Calculated properties

We ran r2SCAN on r2SCAN+rVV10 geometries on a C atom (in C5H14NSi; bonded to 3 H and Si; one of 3 alike) of reacted SiMe3(NMe2) (split into C5H14NSi (on Ti) and H (on Ti)) on bare Ti(0001) (coverage 0.84 per nm²) (remark: other products may be lower) and found that its ground-state Bader charge of C is -0.71 e and its range (max − min) of C 1s shifts over like atoms in the initial-state approximation is 0.16 eV.

When a pair made of fluorine at an interstitial site and a vacancy on the silicon sublattice in 4H-carborundum (4H polytype, charge -3, on the Si site with 4 C at 1.88 to 1.89 Å, atom: C with 1 F at 1.42 Å and 3 Si at 1.86 to 1.89 Å, 1.4 Å from the defect) is calculated with r2SCAN, the ground-state Bader charge of C is -1.49 e and the Bader charge difference Δq of C (defective minus pristine crystal) is 1.24 e.

We ran r2SCAN on r2SCAN+rVV10 geometries on a C atom (in C2H6Al; bonded to 3 H and Al; one of 2 alike) of the adsorbed product of the step O-H* + AlMe3 → O-AlMe2* + CH4 on hydroxyl-terminated hexagonal La2O3(0001) with a surface OH density of 10.0 nm⁻² (surface coverage 0.83 nm⁻²) (remark: one of several forms of this termination; the surface is metastable, as it has a lower form; the product may have lower forms) and found that its ground-state Bader charge of C is -0.63 e and its range (max − min) of C 1s shifts over like atoms in the initial-state approximation is 0.06 eV.

When a C atom (bonded to 3 H and Si; one of 3 alike) of intact adsorbed SiMe3F on Ir(111), with a quarter layer of O in fcc hollows (2×2) (coverage 0.98 per nm²) is calculated with r2SCAN on r2SCAN+rVV10 geometries, the ground-state Bader charge of C is -0.77 e and the range (max − min) of C 1s shifts over like atoms in the initial-state approximation is 0.08 eV.

When a C atom (bonded to H and 2 C, and to Mo of the surface; one of 2 alike) of intact adsorbed Ru(EtCp)2 on adsorbate-free Mo(110) (surface coverage 0.89 nm⁻²) is calculated with r2SCAN on r2SCAN+rVV10 geometries (remark: partly dissociated, with a bond stretched by over 18%), the ground-state Bader charge of C is -0.24 e, the atoms-in-molecules (AIM) charge on C with the core vacancy present and its charge counted is -1.19 e, the number of electrons gained by the adsorbate on core-hole formation from Bader analysis, which overestimates the charge transfer is 0.87 and the range (max − min) of C 1s shifts over like atoms in the initial-state approximation is 0.17 eV.

We ran r2SCAN on r2SCAN+rVV10 geometries on a C atom (in CHO2; bonded to H and 2 O) of reacted HCOOH (split into CHO2 (on Y) and H (on O)) on bixbyite Y2O3 exposing an adsorbate-free (111) plane (surface coverage 0.52 nm⁻²) (remark: other products may be lower; less sure, as electrons probably drifted into a level that the hole pulls down) and found that its atoms-in-molecules (AIM) charge on C with the core vacancy present and its charge counted is 0.50 e and its number of electrons gained by the adsorbate on core-hole formation from Bader analysis, which overestimates the charge transfer is 0.45.

When a C atom (bonded to 3 H and As; one of 3 alike) of intact adsorbed AsMe3 on adsorbate-free Cu(111) (surface coverage 1.14 nm⁻²) is calculated with r2SCAN on r2SCAN+rVV10 geometries, the ground-state Bader charge of C is -0.37 e.

We ran r2SCAN on r2SCAN+rVV10 geometries on a C atom (in C10H10ClHf; bonded to H, 2 C and Hf; one of 10 alike) of reacted HfCp2Cl2 (split into C10H10ClHf (on O) and Cl (on Zr)) on monoclinic ZrO2(-111) hydroxylated to 4.5 bridged OH groups/nm² (surface coverage 0.75 nm⁻²) (remark: other products may be lower) and found that its ground-state Bader charge of C is -0.22 e, its atoms-in-molecules (AIM) charge on C with the core vacancy present and its charge counted is -1.28 e, its number of electrons gained by the adsorbate on core-hole formation from Bader analysis, which overestimates the charge transfer is 0.11 and its range (max − min) of C 1s shifts over like atoms in the initial-state approximation is 0.47 eV.